First-principles data

Within r²SCAN+rVV10, the reaction N2H4 → NHNH2* + H* (dissociative adsorption) on anatase TiO₂(101), bare (periodic cell with a 1.16 nm² cross section) is found to have a slab HOMO energy vs. vacuum before reaction of -7.86 eV, a vacuum-aligned lowest empty level of the slab before the surface reaction of -4.97 eV and a Δμ_⊥ per cell (TS minus unreacted surface, positive toward vacuum) of 0.73 e Å.

A neutral Sb atom on Si's site in clean Si(001)-2×1, with its top layer of P (2.36 nm² cell) was studied in r²SCAN+rVV10 (remark: a carrier lies partly on the slab's underside; its k-points omit Γ, so the gap may be too wide), where its energy of the highest occupied slab level, Sb in the second atomic layer, vacuum-referenced equals -5.24 eV and its lowest unoccupied level of the slab with Sb in the second atomic layer, relative to vacuum equals -4.86 eV.

Within r²SCAN+rVV10, the reaction O-La(iPrCp)2* + H2O + H2O → O-La(iPrCp)(OH)* + iPrCpH + H2O (co-reactant's ligand exchange; following O-H* + La(iPrCp)3 → O-La(iPrCp)2* + iPrCpH; the grafted La is bonded to two O and two OH of the surface) on α-cristobalite SiO₂(101) slab with 4.9 single Si–OH groups per square nanometer of surface (periodic cell with a 1.63 nm² cross section) is found to have a slab HOMO energy vs. vacuum before reaction of -5.41 eV, a vacuum-aligned lowest empty level of the slab before the surface reaction of -1.54 eV and a Δμ_⊥ per cell (TS minus unreacted surface, positive toward vacuum) of 0.14 e Å.

The etch step *AlBr + HBr(g) → *AlBr-Br + H (on 1 O), where Br is shared with Al (HBr splitting its H-Br bond; once the site has reacted with 1 HBr) on bare α-Al2O3(1-102) (1.22 nm² cell) was studied in r²SCAN+rVV10, where its slab HOMO energy vs. vacuum before the reaction step equals -6.98 eV, its LUMO level of the slab before the etch step (E_vac = 0) equals -2.32 eV, its vacuum-aligned highest occupied level of the product slab, free of gaseous products equals -6.77 eV and its E_LUMO of the reacted slab (E_vac = 0, any gas product removed) equals -2.08 eV.

The reaction O-H* + HfCl4 → O-HfCl3* + HCl (first ligand exchange) on hydroxylated monoclinic HfO2(-111), with 2.3 terminal OH, 2.3 bridging OH and 2.3 H2O per nm² (1.31 nm² cell) was studied in r²SCAN+rVV10, where its slab HOMO energy vs. vacuum before reaction equals -6.56 eV and its vacuum-aligned lowest empty level of the slab before the surface reaction equals -1.74 eV.

The etch step Cl2(g) → Cl (on a further Ge) + Cl (on the site's neighbour Ge), with the surface's Ge-Ge and Ge-Ge parted, and Ge-H formed (the first reaction of Cl2 near the Ge-Ge back bond of (*Ge)3GeH) on H-terminated Ge(111) (one H per surface Ge atom) (periodic slab with a lateral area of 1.25 nm²) was studied in r²SCAN+rVV10 (remark: its k-points omit Γ, so the gap may be too wide), where its slab HOMO energy vs. vacuum before the reaction step equals -4.69 eV and its LUMO level of the slab before the etch step (E_vac = 0) equals -3.21 eV.

The etch step ClF3(g) → ClF2 (on a further N) + F (on the site's own Si), with none of the surface's bonds parted (the first reaction of ClF3 near the Si-N back bond of (*N)SiF3; once the site has reacted with 2 HF) on amorphous Si₃N₄ surface bearing 4.3 fluorine atoms and 4.3 NH groups per square nanometer (Si site with starting neighbours F 1.57 Å, F 1.58 Å, F 1.58 Å, N 1.67 Å, cell area 1.16 nm²) was studied in r²SCAN+rVV10 (remark: one patch of a glass that a learned potential made; one site of one small amorphous model; the surface is metastable, as it has a lower form), where its slab HOMO energy vs. vacuum before the reaction step equals -6.19 eV, its LUMO level of the slab before the etch step (E_vac = 0) equals -1.97 eV, its Δμ_⊥ per cell (initial surface → TS, outward positive) equals -0.55 e Å and its transition-state Hirshfeld charge of the reacting silicon atom equals 0.55 e.

The etch step (*N)(*O)2SiF + HF(g) → (*N)(*O)SiF2 + *OH (HF breaking the Si-O back bond, with a neighbouring group of the surface as the proton's relay) on amorphous Si2N2O with 1.7 NH2, 3.4 OH and 3.4 NH per nm² (at the Si that starts bonded to F at 1.59, O at 1.62, O at 1.62 and N at 1.70 Å, whose 1.62 Å bond breaks, 1.18 nm² cell) was studied in r²SCAN+rVV10 (remark: one patch of a glass that a learned potential made; one site of one small amorphous model; the surface is metastable, as it has a lower form), where its slab HOMO energy vs. vacuum before the reaction step equals -6.01 eV and its LUMO level of the slab before the etch step (E_vac = 0) equals -1.52 eV.